When the reaction Si-O + H2 → Si-H + H-O of one molecule with one Si-O bond in amorphous SiO2 of ordinary density, built by bond switching (at one 1.64 Å bond picked for a low product, with the attacked Si bonded to 4 O, and the leaving O to 2 Si at an angle of 143° to the bond, before the molecule comes) is calculated with r2SCAN+rVV10 (remark: the glass is a bond-switching model), the net atomic charge on the attacked Si (Bader) is 3.26 e and the Bader charge q(O) of the leaving atom is -1.63 e.
We ran r2SCAN+rVV10 on the reaction Si-N + H2 → Si-H + H-N of one molecule with one Si-N bond in amorphous Hf2Si2O5N2 (at one 1.68 Å bond picked for a low transition state, with the attacked Si bonded to 2 O and 2 N, and the leaving N to 2 Si and 1 Hf at angles of 121° and 128° to the bond, before the molecule comes) (remark: a learned potential made the glass) and found that its net atomic charge on the attacked Si (Bader) is 3.20 e and its Bader charge q(N) of the leaving atom is -2.14 e.
When the reaction Si-H + H2S → Si-SH + H2 of one molecule with one Si-H bond in hydrogenated amorphous silicon, with 10% H (modelled as H12Si108) (at one 1.49 Å bond picked as typical, with the attacked Si bonded to 1 H and 3 Si, and the leaving H to 1 Si, before the molecule comes) is calculated with r2SCAN+rVV10 (remark: a learned potential made the glass), the net atomic charge on the attacked Si (Bader) is 0.79 e and the Bader charge q(H) of the leaving atom is -0.62 e.
When the reaction Si-N + HCl → Si-Cl + H-N of one molecule with one Si-N bond in amorphous Si4O5N2 (at one 1.75 Å bond picked for a low transition state, with the attacked Si bonded to 2 O and 2 N, and the leaving N to 3 Si at angles of 115° and 129° to the bond, in the product) is calculated with r2SCAN+rVV10 (remark: a learned potential made the glass; the attacked bond doesn't fully break), the net atomic charge on the attacked Si (Bader) is 3.13 e, the Bader charge q(N) of the leaving atom is -2.02 e, the Bader effective charge of the Cl atom originating from the molecule is -0.74 e and the net Bader charge on the transferring H is 0.48 e.